crystal; system; method; remark; result
NH/TiN(111) (1 ML, bulk-continuation N sites); "N atom (in C6H18N3Ti; bonded to 2 C and Ti; accepting an H bond from N; one of 2 alike) of the adsorbed product of the step N-Ti(NEtMe)3* + NH3 → N-Ti(NH2)(NEtMe)2* + HNEtMe (earlier: Ti(NEtMe)4 binds at N-H and loses NEtMe as HNEtMe), areal coverage of 1.08 per square nanometer"; r2SCAN+rVV10; "an idealized termination; the product may have lower forms"; "N-C bond length (min) 1.44 Å; max. N-C bond distance 1.45 Å; length of the N–Ti bond 1.97 Å; accepted H-bond length (H···acceptor, N donor) 2.17 Å; z coordinate relative to the highest non-hydrogen atom of the slab without adsorbate 2.6 Å"
hydroxylated monoclinic HfO2(-111), with 2.3 terminal OH and 2.3 bridging OH per nm²; "N atom (in C8H20N2OTa; bonded to 2 C and Ta) of the adsorbed product of the step O-Ta(NtBu)(NEt2)2* + H2O → O-Ta(NtBu)(NEt2)(OH)* + HNEt2 (earlier: Ta(NtBu)(NEt2)3 binds at O-H and loses NEt2 as HNEt2), coverage 0.76 per nm²"; r2SCAN+rVV10; the product may have lower forms; "N-C bond length (min) 1.46 Å; max. N-C bond distance 1.47 Å; length of the N–Ta bond 2.00 Å; z coordinate relative to the highest non-hydrogen atom of the slab without adsorbate 2.5 Å"
clean InP(110); "N atom (in C6H18N3Sn; bonded to 2 C and Sn) of reacted Sn(NMe2)4 (split into C6H18N3Sn (on In) and C2H6N (on P)), areal coverage of 0.68 per square nanometer"; r2SCAN+rVV10; other products may be lower; "N-C bond length (min) 1.44 Å; max. N-C bond distance 1.45 Å; length of the N–Sn bond 2.08 Å; z coordinate relative to the highest non-hydrogen atom of the slab without adsorbate 4.3 Å"
pristine (0001) facet of α-phase Al2O3; N atom (bonded to 2 C and Ta) of intact adsorbed Ta(NtBu)(NEt2)3, areal coverage of 0.73 per square nanometer; r2SCAN+rVV10; partly dissociated, with a bond stretched by over 18%; "N-C bond length (min) 1.46 Å; max. N-C bond distance 1.48 Å; length of the N–Ta bond 1.97 Å; z coordinate relative to the highest non-hydrogen atom of the slab without adsorbate 3.8 Å"